First-principles data

Formula	Case	Functional	Remark	Electric quadrupole coupling constant C_Q of the O-17 nucleus [MHz]	Electric field gradient asymmetry parameter
amorphous InGaZnO_x (In/Ga/Zn molar ratio 3/2/1)	O atom (bonded to 3 In and 1 Ga at 1.85 to 2.32 Å), undefected host, quenched structure no. 2	r2SCAN	such values missed their lab check; a learned potential made the glass; the sign means little, as η is near 1	-2.69	0.97